Crystal	System	Theory	Remark	Result
SiH3(NMe2) adsorbed on Si(111), with one CH3 on each top Si atom	adsorbed without dissociation, 0.87/nm²	r2SCAN+rVV10	not checked against measurements	energy of adsorption, negative when adsorption is favorable -0.36 eV
Ag transport along the Σ7 symmetric tilt grain boundary of fcc Au (boundary plane (321), tilt axis [-111])	-	RPBE	the same calculation in r2SCAN missed its lab check	excess energy of Ag on a substitutional site over the most favorable Ag configuration there 0.00 eV; ΔE(Ag_Au–V_Au) vs. the lowest-energy Ag configuration there 0.22 eV; interstitial or interstitialcy Ag defect energy, with the most stable Ag state there as zero 0.53 eV
amorphous InGaZnO4 (cooled at 270 K/ps)	Zn atom (bonded to 4 O at 1.92 to 2.13 Å), defect-free, quenched sample 3	LAK on r2SCAN geometries	such values missed their lab check; a learned potential made the glass	⁶⁷Zn NMR quadrupolar coupling parameter C_Q 28.7 MHz
Si (Fd-3m) with B on 3.12% of the Si sites (1.5×10²¹ cm⁻³)	periodic array of neutral dopants, at the undoped r2SCAN lattice, no spin-orbit coupling	r2SCAN meta-GGA	the same calculation in HSE06 missed its lab check	computed energy gap change of the dopant-free host with an equal number of holes in a homogeneous neutralizing background 0.032 eV; Drude effective mass of the pure host with as many valence-band holes on a homogeneous negative background 0.396 mₑ; unscreened Drude plasma frequency of the pure host with equivalent jellium-compensated hole doping 2.32 eV
the gas-phase dissociative electron attachment e⁻ + SiH3I → SiH3 + I⁻	-	CCSD(T)//ωB97X-D3(BJ)	not checked against measurements	thermodynamic threshold energy at 0 K 0.13 eV
non-crystalline In–Ga–Zn oxide with [In]:[Ga]:[Zn] = 2:2:1	Ga atom (bonded to 4 O at 1.85 to 1.88 Å), defect-free, melt-quenched sample 2	r2SCAN meta-GGA	such values missed their lab check; a learned potential made the glass	⁷¹Ga quadrupole coupling constant (C_Q) 15.4 MHz; electric field gradient asymmetry parameter 0.51
monoclinic (P21/c) HfO2 with Y on 12.5% of the cation sites and compensating vacancies on 3.12% of the O sites, with the dopants filling adjacent cation planes in turn, normal to the polar phase's a axis	supercell of Hf$_{28}$Y$_{4}$O$_{62}$, σ$_{ij}$ = 0 for all components	r2SCAN+rVV10	-	average Born effective charge of Y 3.86 e; average Born effective charge of Hf 5.07 e; average Born effective charge of O -2.54 e
AlH2(iPr-amd) adsorbed on Co(0001)	iPr-amd: N,N'-diisopropylacetamidinate	RPBE//rev-vdW-DF2	the same calculation in rev-vdW-DF2 missed its lab check	E$_{ad}$ (negative = bound) -0.09 eV; ΔE$_{f}$ [Al(s), CH$_{4}$(g), NH$_{3}$(g), H$_{2}$(g) reference] 7.85 eV